Calculated properties

Compound  Symmetry  Case  Theory  Remark  Result  experiment
L11 NiCu  R-3m  -  DFT-PBE  doubtful  density of states within about 0.2 eV of the Fermi level 0.909 states/eV per atom  -
trigonal CoNi2Al3 intermetallic  P-3m1  (10-10) face, film thickness 7.0 Å  DFT-r2SCAN  -  density of states within about 0.2 eV of the Fermi level 0.560 states/eV per atom  -
rhombohedral Lu2IrAgBi2 intermetallic  R3m  Lu_Ag×, 24-atom host supercell  r2SCAN+rVV10  doubtful: the average over energy may be far from the value at the Fermi level itself, and can even change the other way  density of states within about 0.4 eV of the Fermi level 0.227 states/eV per atom  -
orthorhombic CoFe intermetallic  Cmmm  -  DFT-PBE  -  net moment 2.19 μB per atom  CoFe (CuZn type, Pm-3m): saturation moment per atom 2.35 μB (0 K, ordered state)
trigonal Ga3AlN3P  P3m1  -  PET-OMat-S (machine-learned potential)  -  bulk modulus 128 GPa  -
tetragonal FeCo2 intermetallic  I4/mmm  (001) face, film thickness 10.6 Å  DFT (LDA)  -  density of states within about 0.2 eV of the Fermi level 1.565 states/eV per atom; spin polarisation near the Fermi level -42.23 %; largest spin moment on one atom 2.266 μB  -
Sn3SSe3Te2  -  As_Se (site 3 of 3) in a sheet, As doping level: 11.1%  WC  -  calculated gap between filled and empty levels 0.000 eV  -
monoclinic indium gallium aluminum oxide InGaAl2O6  Cm  -  DFT-PBEsol  -  calculated band gap 2.79 eV  -
cubic MgCu4Sn intermetallic  F-43m  Pb_Sn, substitution level 1/4  DFT-PBE  -  lattice constant a 7.115 Å; mean distance from the doped site to its 16 nearest neighbours 3.009 Å; change in volume per atom 1.204 %  -
tetragonal hafnium titanium nitride HfTi2N3  I4/mmm  Nb_Hf, substitution level 1/5  DFT-PBEsol  -  lattice constant a 3.054 Å; lattice constant c 12.92 Å; mean distance from the doped site to its 6 nearest neighbours 2.171 Å; change in volume per atom -0.744 %  -
tetragonal cesium cadmium fluoride Cs2CdF4  I4/mmm  -  PBE+D3(BJ)  -  shear modulus (Hill average) 14.22 GPa; Young's modulus (Hill average) 38.03 GPa; elastic constant C11 74.16 GPa; elastic constant C12 19.72 GPa; elastic constant C13 24.16 GPa; elastic constant C33 66.84 GPa  -
hexagonal NbSeTe  P63mc  2D form, 5L  PBE+D3(BJ)  -  calculated band gap 0.00 eV  -
monoclinic Al3InP2As2  Pm  -  DFT-PBE  -  energy of formation -0.44 eV per atom  -
InGaP2  Pmn21  (100) surface, 6.0 Å film  DFT-PBE  -  ionization potential 5.53 eV  -
Be4CuZn  F-43m  Pt substituting for Cu, 25% Pt  SCAN  -  density of states within about 0.4 eV of the Fermi level 0.126 states/eV per atom  -
gamma-TiAl (110)  -  film thickness 6.0 Å  DFT-PBE  -  surface energy 1.69 J/m²  -